DFT results

isolated neutral Li–Ba atom pair, putative electronic ground state by scalar-relativistic r2SCAN => energy difference ΔE between the second-lowest and lowest electronic configurations found at a separation of 1.3 Å 0.90 eV, energy difference ΔE between the second-lowest and lowest electronic configurations found at a separation of 1.4 Å 0.84 eV, energy difference ΔE between the second-lowest and lowest electronic configurations found at a separation of 1.5 Å 0.79 eV, energy difference ΔE between the second-lowest and lowest electronic configurations found at a separation of 1.6 Å 0.75 eV, energy difference ΔE between the second-lowest and lowest electronic configurations found at a separation of 1.8 Å 0.66 eV, energy difference ΔE between the second-lowest and lowest electronic configurations found at a separation of 2 Å 0.53 eV
bare tungsten(110), tricarbonyl(trimethylenemethane)ruthenium adsorbed on a full inhibitor layer of butanal (bound by butanal → C4H7O* + ½ H2; 4.0 per nm²), less one molecule per cell,, supercell area of 1.48 nm² by transition-state theory on rev-vdW-DF2//r2SCAN+rVV10 (remark: not checked against measurements; it binds more strongly between the inhibitors; with estimated vibrations) => Arrhenius E_a for molecular desorption at 250 °C 0.93 eV, lg(k_des/s⁻¹), molecular desorption, T = 150 °C 9.7, lg(k_des/s⁻¹), molecular desorption, T = 250 °C 11.9
a-InGaO (In:Ga = 1:1), O atom (bonded to 2 In and 1 Ga; 3.23 Å from the defect) at interstitial H (charge +1; as a hydroxyl; nearest metals Ga at 2.4 Å, In at 2.7 Å, In at 2.8 Å, Ga at 3.1 Å and Ga at 3.3 Å) by r2SCAN meta-GGA (remark: such values missed their lab check; a learned potential made the glass) => electric quadrupole coupling constant C_Q of the O-17 nucleus 5.20 MHz, quadrupole asymmetry parameter η 0.12
AlHCl2(ads) → AlHCl(ads) + Cl(ads) on the Co(0001) surface by harmonic transition-state theory on RPBE//rev-vdW-DF2 (remark: the path may not begin at the reactant's pose) => base-10 logarithm of the per-site reverse rate constant in s⁻¹ at 300 °C and unit coverages 11.3, log10 of the reactive sticking probability at 300 °C -0.1
third transition state in the aqueous cleavage of the Y-O bond of Y(OH)2(H2O)-OSi(OH)3 (a cluster model of a silicate of Y) by H2O2 (keeping its O-O bond), 3 further explicit waters, etchant at 1 mol/L, a path on which the metal first binds the new group; at this point: 2 H transfers by ωB97M-V/SMD//B3LYP-D4 => Wiberg bond index of the Y–O bond to the leaving group 0.33, intrinsic atomic orbital partial charge on the central yttrium atom 1.44 e, IAO atomic charge on the departing O atom -0.92 e
Si (Fd-3m, no. 227), aluminum interstitial at the Lomer edge dislocation, Burgers vector 1/2⟨110⟩, line along ⟨110⟩, glide plane (001), core structure: 5/7 ring, one defect per 15.4 Å of line by dielectric-dependent r2SCAN hybrid on r2SCAN geometries (remark: the same calculation in r2SCAN missed its lab check; the crystal between the cell's cores is strongly sheared) => defect–dislocation binding energy at midgap E_F, q = -1 at the core and q = +1 in the bulk, positive for attraction 1.54 eV
gas-phase reaction Hf(allyl)(NMe2)3 → Hf(NMe2)3 + allyl by ωB97M(2)//PBE0-D3(BJ) (remark: not checked against measurements) => bond dissociation enthalpy, ΔH_298 295.4 kJ mol⁻¹
monoclinic ZrO2, migration of the Ta_Zr–V_Zr pair, path: the lowest for long-range travel along one line, charge -3 by r2SCAN meta-GGA (remark: a rival form or path lies close; it may have changed its form; not checked against measurements) => migration energy E_m at ΔV/V_0 = +1.5% (hydrostatic) 3.283 eV
a-In–Ga–Zn–O with cation ratio In:Ga:Zn = 2:1:1, H atom (neighbours Zn at 1.65 Å (which has 3 O), Zn at 1.81 Å (3 O); nearest O at 2.72 and 2.75 Å) at an O vacancy holding one H (charge +1; as H on metal; the missing O was bonded to 2 In and 2 Zn; nearest metals Zn at 1.8 Å, Zn at 2.0 Å, In at 2.3 Å, In at 2.6 Å and Ga at 3.4 Å) by LAK on r2SCAN geometries (remark: such values missed their lab check, which had only other elements; a learned potential made the glass; the sign means little, as η is near 1) => quadrupolar coupling C_Q(²H) 0.041 MHz, quadrupole asymmetry parameter η 0.94
a-In–Ga–Zn–O with cation ratio In:Ga:Zn = 1:2:1, O atom (neighbours Ga at 1.86 Å (which has 5 O), Zn at 1.91 Å (4 O), In at 2.06 Å (5 O); 2.53 Å from the defect) at an O vacancy (charge +2; the missing O was bonded to 1 In and 2 Ga; nearest metals In at 1.8 Å, Ga at 1.9 Å, Ga at 2.2 Å, Ga at 3.5 Å and Zn at 3.7 Å) by HSE06 on r2SCAN geometries (remark: such values missed their lab check; a learned potential made the glass; includes a lasting rearrangement of the glass) => electric quadrupole coupling constant C_Q of the O-17 nucleus 5.61 MHz, quadrupole asymmetry parameter η 0.51
low-density a-InGaZnO4 (ρ = 4.75 g/cm³), Zn atom (bonded to 3 O at 1.83 to 2.06 Å), no defects, quench #6 by LAK on r2SCAN geometries (remark: such values missed their lab check; a learned potential made the glass; the sign means little, as η is near 1) => C_Q(⁶⁷Zn) -42.5 MHz
gaseous Sn(NH2)3(NMe2) by PBE0-D3(BJ) => μ 0.64 D, E(HOMO) -5.96 eV, calculated HOMO/LUMO gap, ΔE_H-L 5.20 eV, vibrational zero-point energy 414.6 kJ mol⁻¹, standard-state entropy at 298 K 453 J/(mol K), harmonic ν̃ of the most intense IR band 526 cm^-1
HfZrO4 (P21), Gd on Zr's site, an ordered alloy by r2SCAN with HSE06 band edges + a polaron self-interaction correction (remark: a charge may not be stable; the host's gap may be too narrow; the carriers probably lie mostly on the host's atoms; this method missed its lab check; 4f levels left out) => (0/-) thermodynamic transition level above the valence band edge 0.77 eV, (0/-) thermodynamic transition level below the conduction band edge 4.94 eV
bare copper(111), tetrakis(dimethylamido)hafnium adsorbed on a full inhibitor layer of pyridine (bound by pyridine → C5H4N* + ½ H2; 4.7 per nm²), less one molecule per cell,, supercell area of 1.48 nm² by r2SCAN+rVV10 => minimum interatomic distance between H of the adsorbed molecule and Cu of the substrate surface 2.67 Å, height of the precursor's Hf relative to the undisturbed layer's topmost non-H atom 2.0 Å, net Bader charge of the adsorbed molecule -0.02 e
(111) surface of cubic bixbyite Y2O3, initially clean, following adsorption of 4.6 HCl nm⁻², cell area 1.94 nm² by r2SCAN+rVV10 (remark: a rebuilt layer, which a real surface needn't reach) => change in the vacuum level from the unmodified surface, with potentials aligned deep in the slab 0.75 eV
amorphous TiO2 with 4.1 OH/nm², reaction [C2H5O]* + Ru(EtCp)2 → EtCp* + [C2H5O]Ru(EtCp) (Ru(EtCp)2 = bis(ethylcyclopentadienyl)ruthenium) at a full inhibitor layer of ethanol (bound by EtOH + OH* → C2H5O* + H2O; 4.1 per nm²), less one molecule per cell,, cell footprint 1.46 nm², gas pressure set to 10 Pa by transition-state theory on optB88-vdW//r2SCAN+rVV10 (remark: not checked against measurements; from a constrained structure, not a true saddle; one patch of a glass that a learned potential made; the constraint may raise the top; the products lie above the transition state; the separated products may be too high; with estimated vibrations) => log10 of the net rate per site in s⁻¹ at 150 °C, for this reaction in the absence of competing ones -22.7, log10 of the net rate per site in s⁻¹ at 250 °C, for this reaction in the absence of competing ones -17.9, log10 of the net rate per site in s⁻¹ at 350 °C, for this reaction in the absence of competing ones -14.9